Computed values

OFR2 run on AuPdNiGa (space group Pmmm) finished: heat of formation = -0.30 eV atom⁻¹